A surface Ti atom (bonded to 3 O, and to 3 F and Mo of the adsorbate; 1.0 Å above the adsorbate-free surface's top heavy atom) beside intact adsorbed MoF6 on TiN(111), with a full layer of O in the places of the next N, and H on one O in three (coverage 1.08 per nm²) was studied in r2SCAN ΔSCF on r2SCAN+rVV10 geometries (remark: its lab check passed, but had no case like this; an idealized termination; may be in another magnetic state; a bond of the surface opens), where its EB(Ti 2p3/2) − EB(substrate Ti 2p3/2) equals -0.05 eV, its ΔBE_initial(Ti 2p3/2) vs. substrate peak equals 1.08 eV and its Ti 2p3/2 core-level shift from the substrate line (final-state part only) equals -1.13 eV. A surface Ti atom (bonded to 5 O, and to O of the adsorbate; 0.7 Å below the adsorbate-free surface's top heavy atom) beside intact adsorbed MeOH on bare anatase-phase TiO2 (101) substrate (surface coverage 0.86 nm⁻²) was studied in r2SCAN ΔSCF on r2SCAN+rVV10 geometries (remark: less sure for a transition metal in a compound), where its EB(Ti 2p3/2) − EB(substrate Ti 2p3/2) equals 0.04 eV, its ΔBE_initial(Ti 2p3/2) vs. substrate peak equals -0.17 eV and its Ti 2p3/2 core-level shift from the substrate line (final-state part only) equals 0.21 eV. A surface Ti atom (bonded to H and 7 Si, and to C of the adsorbate; 0.1 Å below the adsorbate-free surface's top heavy atom) beside reacted Ta(NtBu)(NEt2)3 (split into C12H29N3Ta (on Si and Ti) and C4H10N (on Si and Ti)) on pristine (001) facet of C54-type TiSi2 (surface coverage 0.64 nm⁻²) was studied in PBEsol ΔSCF on r2SCAN+rVV10 geometries (remark: its lab check passed, but had no case like this; the thin slab distorts; the surface is metastable, as it has a lower form; other products may be lower), where its EB(Ti 2p3/2) − EB(substrate Ti 2p3/2) equals 0.23 eV.